r2SCAN+rVV10 gives vacancy-ordered double perovskite Br<sub>6</sub>Cs<sub>2</sub>Hf a volume of 34.7 Å³/atom.

r2SCAN+D4 predicts that C6H3N2Cl (space group P1) has a volume of 12.4 Å³/atom.

HSE06 gives HfO<sub>5</sub>Y<sub>2</sub> (space group No. 8) a volume of 13.4 Å³/atom.

r2SCAN gives OsSSb (space group No. 14) a volume of 18.7 Å³/atom.

HSE06 gives NaLaTiO4 (space group P4/nmm) a formation energy per atom of -3.09 eV/atom.

r2SCAN gives F<sub>2</sub>HNa (space group No. 140) a theoretical E<sub>gap</sub> of 8.07 eV.

r2SCAN+rVV10 gives Li<sub>4</sub>S<sub>4</sub>Sn (space group No. 121) a ρ of 2.41 g/cm^3, an E<sub>compound</sub> − E<sub>competing</sub> phases of 89 meV/atom and an E<sub>coh</sub> per atom of 3.60 eV/atom. Measurements on Li4S4Sn (orthorhombic, Pnma) find a density of 2.552 g/cm³ (X-ray density).

r2SCAN predicts that GeMnNa (space group No. 129) has a net magnetic moment μ of 1.31 μB per atom.

HSE06 predicts that Ag<sub>2</sub>BaO<sub>4</sub> (space group No. 69) has a theoretical lowest direct bandgap of 2.79 eV.

r2SCAN predicts that IrRhV<sub>2</sub> (space group No. 47) has a ρ of 12.20 g/cm^3, an E<sub>compound</sub> − E<sub>competing</sub> phases of 2 meV/atom, an E<sub>coh</sub> per atom of 6.01 eV/atom and a DOS at the Fermi level of 0.40 per eV per atom.

r2SCAN+rVV10 gives Br<sub>3</sub>Gd<sub>4</sub>N<sub>3</sub> (space group No. 12) a theoretical E<sub>gap</sub> of 1.97 eV.

r2SCANh gives Al<sub>2</sub>Lu<sub>2</sub>O<sub>7</sub>Sr (space group No. 139) a net magnetic moment μ of 0.00 μB per atom.

r2SCAN predicts that LaOSbSe<sub>2</sub> (space group No. 11) has a formation energy per atom of -1.87 eV/atom.

r2SCAN+rVV10 predicts that CsTlF2 (space group R-3m) has a formation energy per atom of -2.36 eV/atom.

r2SCAN predicts that BeLaNi<sub>4</sub> (space group No. 191) has an elastic shear modulus of 58 GPa and a Young's modulus of elasticity of 153 GPa.

an optimally tuned hybrid (PBE-based, with a spin-orbit correction) predicts that AsSbTe<sub>3</sub> (space group No. 161) has a theoretical E<sub>g</sub>,dir − E<sub>g</sub>,fund (OT hybrid functional) of 0.02 eV.

r2SCAN gives SmAgTe2 (space group P-3m1) (remark: 4f moments left out) a net magnetic moment μ of 0.00 μB per atom.

r2SCAN gives B<sub>4</sub>Ni (space group No. 58) a bulk modulus B<sub>0</sub> of 245 GPa.

r2SCAN+rVV10 predicts that As<sub>2</sub>PbSi (space group No. 122) has a formation energy per atom of -0.01 eV/atom.

HSE06 predicts that Cu<sub>2</sub>GeS<sub>4</sub>Zn (space group No. 111) has a theoretical E<sub>gap</sub> of 1.00 eV. As measured, Cu2GeS4Zn (orthorhombic, Pmn21) has a band gap of 2.0 eV.

r2SCAN predicts that Al<sub>2</sub>CoZn (space group No. 123) has a net magnetic moment μ of 0.00 μB per atom.

r2SCAN gives CuFe<sub>2</sub>NaS<sub>4</sub> (space group No. 31) a ρ of 3.35 g/cm^3, an E<sub>compound</sub> − E<sub>competing</sub> phases of 25 meV/atom and an E<sub>coh</sub> per atom of 3.96 eV/atom.

r2SCAN gives AgBiTe<sub>2</sub> (space group No. 166) a net magnetic moment μ of 0.00 μB per atom.

PBE predicts that NbNi4Ga3 (space group P4/mmm) has a net magnetic moment μ of 0.00 μB per atom.